LAK predicts that Ga₂PdY in Cmcm, no. 63 (DFT-r2SCAN optimised structure, a_0 < c_0 < b_0) has a Sharvin conductance per unit area through the (111) plane of 0.495 ×10¹⁵ S/m².
HSE06 hybrid DFT predicts that Oᵢ–Oᵢ in alpha-quartz silica (charge -1, spin 1/2, about C1 symmetry, nucleus: O with 2 Si at 1.60 to 1.61 Å, 2.63 Å from the atom with the most spin) has a local p-channel spin population (PAW-sphere projection) of 0.005 electrons.